DFT results

Formula & Symmetry & Case & Functional & Remark & Result \\
\hline
low quartz (SiO2) & - & Si(i) defect, total spin moment of 0 μB in the +4 charge state and 1 μB in the +3 charge state, with a metastable structure in the +3 charge state & HISS & one charge is never the lowest (negative U); an unsure charge correction & mass-weighted structural difference ΔQ = (Σ mi ΔR_i²)^½ between charge states +4 and +3 7.61 amu^½ Å; maximum displacement of any atom between the q = +4 and q = +3 geometries 0.68 Å \\
reduced-density amorphous InGaZnO4 (ρ = 5.24 g cm⁻³) & - & O atom (bonded to 1 In, 1 Ga and 1 Zn; 2.47 Å from the defect) at interstitial H (charge +1; as a hydroxyl; nearest metals Ga at 2.3 Å, Zn at 2.6 Å, In at 2.6 Å, Zn at 3.1 Å and Zn at 3.4 Å) & DFT (r2SCAN) & such values missed their lab check; a learned potential made the glass & electric quadrupole coupling constant C_Q of the O-17 nucleus 4.72 MHz; electric field gradient asymmetry parameter 0.29 \\
ring-opening step cyclo[C(CH2CH3)(O)CHCHCHCH]* -> CH3CH2C(O)CHCHCHCH* on the Ru(0001) surface & - & - & RPBE//rev-vdW-DF2 & - & ETS − EIS, with the adsorbed reactant as initial state 0.72 eV \\
B1 N1 & F-43m, No. 216 & interstitial sodium at an intrinsic stacking fault on the (111) plane, in the q = +1 charge state & PBEsol on r²SCAN geometries & not checked against measurements & minimum segregation energy over sites in the planar fault, for the side of the polar fault on which the defect has the lower energy, negative if bound to the fault -1.959 eV \\
HF/m-HfO2(-111) at a coverage of 5.3 HF per nm², starting from the clean surface & - & 1.31 nm² surface cell & r²SCAN+rVV10 & a rebuilt layer, which a real surface needn't reach & average Bader charge, before surface modification, on surface Hf atoms that receive 1 added F 2.69 e; mean atoms-in-molecules (AIM) Bader charge after the modification for surface Hf having 1 added F in its coordination shell 2.74 e; mean interatomic distance, prior to modification, along the Hf–O back bonds that stay intact, for surface Hf binding 1 added F 2.153 Å; final mean length of surviving Hf–O back bonds at surface Hf coordinated by 1 added F 2.139 Å \\
2×1-reconstructed Ge(100) with both atoms of each dimer terminated by one H apiece & - & reaction Ge-H* + SiH3Cl → Ge-SiH2Cl* + H2, 1.28 nm² supercell & r²SCAN+rVV10 & this method missed its lab check on barriers & barrier height measured from the adsorbed state 1.89 eV; ΔE‡ relative to the separated reactants 1.61 eV \\
wurtzite GaN co-doped with Mg on 8.33% of cation sites and O on 8.33% of anion sites & - & cell and ions relaxed to zero stress, single Ga44Mg4N44O4 SQS cell & r²SCAN+rVV10 & - & unit-cell volume per cation site 22.79 Å^3; c/a lattice parameter ratio 1.624; average internal parameter u 0.3778 \\
CH2C(C)CH2(ads) on Mo(111) & - & - & rev-vdW-DF2 & this method missed its lab check & energy of formation from CH4(g) and H2(g) 2.86 eV \\
saddle point for the gas-phase TaI5 + SiH4 → Ta(SiH3)I4 + HI silylation reaction & - & on the S = 0 spin surface & ωB97X-D3(BJ) & - & imaginary frequency ν‡ (absolute value) 42 1/cm; Hirshfeld charge of the first reactant fragment 0.10 e \\
ZB GaAs & - & V(As) defect, charge +2, spin 1/2, about C3v symmetry, nucleus: Ga with 4 As at 2.45 to 2.46 Å, 7.83 Å from the atom with the most spin, mean of 6 alike & hybrid DFT (HSE06) & this charge is never the stable one; rough, as it's sensitive to the k-mesh; the isotropic part lacks core polarization & gallium-69 contact hyperfine constant 12.6 MHz; Ga-69 dipolar hyperfine constant A_dip (A∥ = A_iso + 2A_dip) 0.41 MHz \\
H_i close to the Si(001)–Al2O3 boundary & - & 0.2 Å into the Si from interface 2, the lower (001) face of Si against Al2O3, bonded to 1 O at charge +1, bonded to 1 Si at charge -1, Fermi level at the VBM of Si, against H2 molecules & hybrid DFT (HSE06) & one site in one model; not checked against measurements & defect formation energy in charge state 0 1.22 eV; defect formation energy in charge state -1 1.23 eV \\
gaseous Si(NMe2)4 & - & name: tetrakis(dimethylamino)silane & ωB97M-V without VV10//ωB97X-D3(BJ) & not checked against measurements & mean static electronic polarizability ⟨α⟩ 23.6 Å^3 \\
Si(001)-(2×1) with all other surface sites capped by Br & - & reaction BH3(g) → BH2* + H* (dissociative adsorption) at the two atoms of one dimer (bare Si and bare Si), 2.36 nm² surface cell & r²SCAN+rVV10 & not checked against measurements & reaction energy ΔE, separated reactants → product -2.32 eV \\
SiH2F2(ads) → SiH2F(ads) + F(ads) on Si-terminated RhSi(011) (MnP type, axes b < a < c) & - & - & r²SCAN+rVV10//rev-vdW-DF2 & not checked against measurements & reaction energy for separately adsorbed reactants and products -0.99 eV \\
Si(001)-(2×1) with all other surface sites capped by H & - & reaction SiH3CH3(g) → SiH3* + CH3* (dissociative adsorption; SiH3 goes to the Ge atom and CH3 to the Si atom) at the two atoms of one dimer (bare Si and bare Ge), 2.36 nm² surface cell & transition-state theory on r²SCAN+rVV10 & this method missed its lab check on barriers & log10(rate/s⁻¹) per free site from the gas at 1 Torr, 400 °C -5.3; log10(rate/s⁻¹) per free site from the gas at 1 Torr, 600 °C -3.7; log10(rate/s⁻¹) per free site from the gas at 1 Torr, 800 °C -2.7; log10(rate/s⁻¹) per free site from the gas at 1 Torr, 1000 °C -1.9; log k (base 10, s⁻¹) referenced to the adsorbed state, T = 400 °C 1.7; log k (base 10, s⁻¹) referenced to the adsorbed state, T = 600 °C 4.1 \\
a 2-atom Cu cluster on bare α-Al2O3(0001) & - & lowest form found, unreacted with the surface & rev-vdW-DF2 & the same calculation in r2SCAN+rVV10 missed its lab check; the flat form isn't level & average adatom–adatom binding energy per atom of the cluster, isolated-adatom reference (positive = attractive) 1.05 eV; binding energy of one atom to the rest of the adsorbed cluster, relative to an isolated adatom (positive if bound) 2.10 eV; formation energy per metal atom (reference: bulk metal) 1.48 eV; per-atom atomisation energy of the adsorbed cluster into gas-phase atoms, leaving the clean slab 2.12 eV \\
gaseous RhF3 & - & name: rhodium trifluoride & ωB97M-V//ωB97X-D3(BJ) & - & ground-state spin multiplicity (2S + 1) 3 \\
bare Cu(111) slab & - & RuO4 adsorbed on a full inhibitor layer of butylamine (bound by BuNH2 → C4H10N* + ½ H2; 6.1 per nm²), lateral cell area 1.48 nm², under 10 Pa of gas & transition-state theory on optB88-vdW//r²SCAN+rVV10 & not checked against measurements; it binds more strongly between the inhibitors; the adsorbed precursor is ionized, so this holds only at about one per cell; with estimated vibrations & log10 of the equilibrium fractional coverage by the intact molecule at 250 °C, ignoring reactions -4.1 \\
N2 O1 Si2 & Cmc2_1, No. 36 & N(O) defect, charge 0, spin 1/2, about Cs symmetry, nucleus: N with 3 Si at 1.72 to 1.73 Å, 2.76 Å from the atom with the most spin, mean of 2 alike & hybrid DFT (HSE06) & - & ¹⁴N isotropic hyperfine coupling constant 1.60 MHz; nitrogen-14 anisotropic hyperfine parameter (A∥ − a)/2 1.77 MHz; e²Qq/h (¹⁴N) -2.06 MHz; asymmetry parameter η 0.05; Voronoi atomic spin population ρ 0.028 electrons; PAW-sphere s spin population of the atom 0.001 electrons \\
pair of neutral In and Re atoms in vacuum & - & most stable electronic state found within the spin-unrestricted approach & scalar-relativistic r²SCAN & - & ⟨S²⟩ value at R = 0.4 Å 6.01; ⟨S²⟩ value at R = 0.45 Å 2.01; ⟨S²⟩ value at R = 0.5 Å 0.85; ⟨S²⟩ value at R = 0.6 Å 0.65; ⟨S²⟩ value at R = 0.7 Å 0.00; ⟨S²⟩ value at R = 0.8 Å 0.00 \\
gas-phase reaction AlMe3(py) → AlMe3 + pyridine & - & py: pyridine & r²SCAN-D4//PBE0-D3(BJ) & this method missed its lab check & BDE at 298 K 112.2 kJ mol⁻¹ \\
Fe on Rh(100) in pseudomorphic registry & - & 3 monolayers & r²SCAN+rVV10 & - & workfunction 4.22 eV; nearest-neighbour distance between first-layer atoms and substrate Rh atoms 2.57 Å; q_Bader per atom (first layer) 0.30 e; abs(ms) per atom in the topmost layer, Hirshfeld partitioning 3.18 μ_B; d-band center of the topmost atomic layer (EF = 0) -1.58 eV \\
gas-phase ion-pair formation e⁻ + MoO2(Me-amd) → MoO(Me-amd)⁺ + O⁻ + e⁻ & - & Me-amd: N,N'-dimethylacetamidinato & r²SCAN-D4//ωB97X-D3(BJ) & not checked against measurements & 0 K thermochemical threshold energy 12.03 eV \\
V_O in a TaN(001)/a-Al2O3/TaN(001) stack & - & interface #1, 7.1 Å from the electrode's outermost atomic layer, in amorphous Al2O3, CN = 3 (Al), 8.0×10¹³/cm² & DFT (r2SCAN) & one site in one model; not checked against measurements & formation energy at the Fermi energy of the electrode, using the O2 molecule as the chemical potential reference 6.72 eV; ΔE for O transfer from this site to the nearest interface (negative = exothermic) 1.38 eV \\